First-principles data

1. LaNi2Zn in #59: r²SCAN per-atom electron population of the occupied La(5d) states 2.5, barycentre of the filled part of the La 5d band referenced to the Fermi energy -2.32 eV, per-atom electron population of the occupied La(4f) states 0.2, barycentre of the filled part of the La 4f band referenced to the Fermi energy -1.71 eV, per-atom electron population of the occupied Ni(3d) states 9.0, barycentre of the filled part of the Ni 3d band referenced to the Fermi energy -1.74 eV
2. WNiRhPt in I-4m2: r²SCAN per-atom electron population of the occupied W(5d) states 4.8, barycentre of the filled part of the W 5d band referenced to the Fermi energy -3.60 eV, per-atom electron population of the occupied Ni(3d) states 8.8, barycentre of the filled part of the Ni 3d band referenced to the Fermi energy -1.77 eV, per-atom electron population of the occupied Rh(4d) states 8.2, barycentre of the filled part of the Rh 4d band referenced to the Fermi energy -3.30 eV
3. Cr2CoRh in I4/mmm: r²SCAN per-atom electron population of the occupied Cr(3d) states 5.0, barycentre of the filled part of the Cr 3d band referenced to the Fermi energy -1.99 eV, per-atom electron population of the occupied Co(3d) states 7.6, barycentre of the filled part of the Co 3d band referenced to the Fermi energy -2.65 eV, per-atom electron population of the occupied Rh(4d) states 8.3, barycentre of the filled part of the Rh 4d band referenced to the Fermi energy -2.96 eV
4. NaGeAs3 in #11: r2SCAN+rVV10 per-atom electron population of the occupied Ge(4s) states 1.6, normalized first moment of the occupied Ge 4s projected density of states about the VBM -7.47 eV, per-atom electron population of the occupied Ge(4p) states 2.5, normalized first moment of the occupied Ge 4p projected density of states about the VBM -2.86 eV, per-atom electron population of the occupied As(4s) states 1.7, normalized first moment of the occupied As 4s projected density of states about the VBM -10.84 eV
5. Cs3Cr2O8H in C2/m: r²SCAN per-atom electron population of the occupied Cs(5p) states 5.9, normalized first moment of the occupied Cs 5p projected density of states about the VBM -5.69 eV, per-atom electron population of the occupied Cr(3d) states 3.9, normalized first moment of the occupied Cr 3d projected density of states about the VBM -3.09 eV, per-atom electron population of the occupied O(2p) states 4.8, normalized first moment of the occupied O 2p projected density of states about the VBM -1.64 eV
6. LiV2F6 in #136: r2SCAN+U per-atom electron population of the occupied V(3d) states 3.1, barycentre of the filled part of the V 3d band referenced to the Fermi energy -2.26 eV, per-atom electron population of the occupied F(2p) states 5.7, barycentre of the filled part of the F 2p band referenced to the Fermi energy -6.44 eV
7. CaBiTi(PO4)3 in R3c: r²SCAN per-atom electron population of the occupied Bi(6s) states 1.8, normalized first moment of the occupied Bi 6s projected density of states about the VBM -7.56 eV, per-atom electron population of the occupied Bi(6p) states 1.2, normalized first moment of the occupied Bi 6p projected density of states about the VBM -5.12 eV, per-atom electron population of the occupied Ti(3d) states 1.9, normalized first moment of the occupied Ti 3d projected density of states about the VBM -4.62 eV
8. Y6Ir5Pd in #71: r²SCAN per-atom electron population of the occupied Y(4d) states 2.1, barycentre of the filled part of the Y 4d band referenced to the Fermi energy -2.83 eV, per-atom electron population of the occupied Ir(5d) states 8.1, barycentre of the filled part of the Ir 5d band referenced to the Fermi energy -2.54 eV, per-atom electron population of the occupied Pd(4d) states 9.3, barycentre of the filled part of the Pd 4d band referenced to the Fermi energy -3.35 eV
9. Fe4O4(AsO4)3 in #215: r2SCAN+U per-atom electron population of the occupied Fe(3d) states 5.6, normalized first moment of the occupied Fe 3d projected density of states about the VBM -5.64 eV, per-atom electron population of the occupied As(4s) states 0.5, normalized first moment of the occupied As 4s projected density of states about the VBM -8.90 eV, per-atom electron population of the occupied As(4p) states 1.1, normalized first moment of the occupied As 4p projected density of states about the VBM -4.80 eV
10. SrThP2 in #166: r2SCAN+rVV10 per-atom electron population of the occupied Th(6d) states 2.5, per-atom electron population of the occupied Th(5f) states 0.5, normalized first moment of the occupied Th 5f projected density of states about the VBM -0.86 eV, per-atom electron population of the occupied P(3p) states 4.2, normalized first moment of the occupied P 3p projected density of states about the VBM -1.31 eV
11. Ag6AuBi in P-6m2: r²SCAN per-atom electron population of the occupied Ag(4d) states 9.9, barycentre of the filled part of the Ag 4d band referenced to the Fermi energy -4.84 eV, per-atom electron population of the occupied Au(5d) states 9.8, barycentre of the filled part of the Au 5d band referenced to the Fermi energy -4.11 eV, per-atom electron population of the occupied Bi(6s) states 1.9, barycentre of the filled part of the Bi 6s band referenced to the Fermi energy -11.25 eV
12. PrRh2P2 in #129: r²SCAN per-atom electron population of the occupied Pr(5d) states 2.3, barycentre of the filled part of the Pr 5d band referenced to the Fermi energy -2.95 eV, per-atom electron population of the occupied Rh(4d) states 8.3, barycentre of the filled part of the Rh 4d band referenced to the Fermi energy -3.35 eV, per-atom electron population of the occupied P(3p) states 3.5, barycentre of the filled part of the P 3p band referenced to the Fermi energy -4.57 eV
13. La2Mn2C3 in #12: r²SCAN per-atom electron population of the occupied La(5d) states 2.1, per-atom electron population of the occupied La(4f) states 0.2, barycentre of the filled part of the La 4f band referenced to the Fermi energy -2.12 eV, per-atom electron population of the occupied Mn(3d) states 5.7, barycentre of the filled part of the Mn 3d band referenced to the Fermi energy -2.68 eV, per-atom electron population of the occupied C(2p) states 3.2
14. Mg4PtAg in C2/m: r²SCAN per-atom electron population of the occupied Pt(5d) states 9.5, barycentre of the filled part of the Pt 5d band referenced to the Fermi energy -3.33 eV, per-atom electron population of the occupied Ag(4d) states 9.9, barycentre of the filled part of the Ag 4d band referenced to the Fermi energy -5.41 eV
15. Zr2TiTe4 in C2/m: r2SCAN+rVV10 per-atom electron population of the occupied Zr(4d) states 3.1, barycentre of the filled part of the Zr 4d band referenced to the Fermi energy -2.57 eV, per-atom electron population of the occupied Ti(3d) states 2.9, barycentre of the filled part of the Ti 3d band referenced to the Fermi energy -1.66 eV, per-atom electron population of the occupied Te(5s) states 1.7, barycentre of the filled part of the Te 5s band referenced to the Fermi energy -11.88 eV
16. Y4GaS2 in #63: r²SCAN per-atom electron population of the occupied Y(4d) states 2.1, barycentre of the filled part of the Y 4d band referenced to the Fermi energy -2.50 eV, per-atom electron population of the occupied Ga(4s) states 1.2, barycentre of the filled part of the Ga 4s band referenced to the Fermi energy -6.13 eV, per-atom electron population of the occupied Ga(4p) states 2.6, barycentre of the filled part of the Ga 4p band referenced to the Fermi energy -1.55 eV
17. NbP4O12 in #15: r²SCAN per-atom electron population of the occupied Nb(4d) states 2.7, normalized first moment of the occupied Nb 4d projected density of states about the VBM -5.26 eV, per-atom electron population of the occupied P(3p) states 0.9, normalized first moment of the occupied P 3p projected density of states about the VBM -8.01 eV, per-atom electron population of the occupied O(2p) states 4.7, normalized first moment of the occupied O 2p projected density of states about the VBM -5.87 eV
18. V2Mo4Ge3C3 in C2/c: r²SCAN per-atom electron population of the occupied V(3d) states 3.9, barycentre of the filled part of the V 3d band referenced to the Fermi energy -2.82 eV, per-atom electron population of the occupied Mo(4d) states 5.2, barycentre of the filled part of the Mo 4d band referenced to the Fermi energy -3.65 eV, per-atom electron population of the occupied Ge(4s) states 1.4, barycentre of the filled part of the Ge 4s band referenced to the Fermi energy -9.26 eV
19. MgCu4Sb2 in #136: r²SCAN per-atom electron population of the occupied Cu(3d) states 9.8, barycentre of the filled part of the Cu 3d band referenced to the Fermi energy -3.50 eV, per-atom electron population of the occupied Sb(5s) states 1.7, barycentre of the filled part of the Sb 5s band referenced to the Fermi energy -10.14 eV, per-atom electron population of the occupied Sb(5p) states 4.3, barycentre of the filled part of the Sb 5p band referenced to the Fermi energy -3.76 eV
20. Cs4Co3F10 in #2: r2SCAN+U per-atom electron population of the occupied Cs(5p) states 6.0, normalized first moment of the occupied Cs 5p projected density of states about the VBM -6.82 eV, per-atom electron population of the occupied Co(3d) states 7.2, normalized first moment of the occupied Co 3d projected density of states about the VBM -2.34 eV, per-atom electron population of the occupied F(2p) states 5.8, normalized first moment of the occupied F 2p projected density of states about the VBM -3.52 eV
21. NdAu2In4 in #62: r²SCAN per-atom electron population of the occupied Nd(5d) states 2.3, barycentre of the filled part of the Nd 5d band referenced to the Fermi energy -2.49 eV, per-atom electron population of the occupied Au(5d) states 9.5, barycentre of the filled part of the Au 5d band referenced to the Fermi energy -5.33 eV, per-atom electron population of the occupied In(5s) states 1.2, barycentre of the filled part of the In 5s band referenced to the Fermi energy -5.85 eV
22. ZrPd4Zn2In in P4/mmm: r²SCAN per-atom electron population of the occupied In(5s) states 1.2, barycentre of the filled part of the In 5s band referenced to the Fermi energy -6.79 eV, per-atom electron population of the occupied In(5p) states 2.6, barycentre of the filled part of the In 5p band referenced to the Fermi energy -3.70 eV
23. Sr2Ir3CuAs4 in #115: r²SCAN per-atom electron population of the occupied Ir(5d) states 8.2, barycentre of the filled part of the Ir 5d band referenced to the Fermi energy -2.89 eV, per-atom electron population of the occupied Cu(3d) states 9.7, barycentre of the filled part of the Cu 3d band referenced to the Fermi energy -3.14 eV, per-atom electron population of the occupied As(4s) states 1.7, barycentre of the filled part of the As 4s band referenced to the Fermi energy -11.90 eV
24. Ra2CrF6 in #64: r2SCAN+U per-atom electron population of the occupied Cr(3d) states 4.3, normalized first moment of the occupied Cr 3d projected density of states about the VBM -1.81 eV, per-atom electron population of the occupied F(2p) states 5.8, normalized first moment of the occupied F 2p projected density of states about the VBM -5.53 eV